Calculated properties

Calculations on a vacancy of Al in theta-Al2O3 in C2/m (charge -2, spin 1/2, on the Al site with 4 O at a mean 1.77 Å, about Cs symmetry, nucleus: Al with 4 O at 1.75 to 1.77 Å, 4.31 Å from the atom with the most spin, mean of 2 alike) with r2SCAN on HSE06 geometries (remark: the sign means little, as η is near 1) yield a quadrupole coupling constant C$_Q$(²⁷Al) of 5.29 MHz.

Calculations on the vacancy–vacancy complex (V$_{\mathrm{Al}}$–V$_{\mathrm{N}}$) in wurtzite aluminum nitride (charge +1, spin 1/2, about C1 symmetry, nucleus: Al with 4 N at 1.88 to 1.90 Å, 4.62 Å from the atom with the most spin) with HSE06 hybrid DFT yield a quadrupole coupling constant C$_Q$(²⁷Al) of 1.81 MHz, an EFG asymmetry (V$_{xx}$ − V$_{yy}$)/V$_{zz}$ of 0.32, a spin density integrated over the atom's Voronoi cell of 0.003 electrons, a spin-up minus spin-down s occupation in the atom's PAW sphere of 0.001 electrons, a PAW-sphere p spin population of the atom of 0.002 electrons and an integrated d spin density inside the atomic PAW sphere of 0.001 electrons.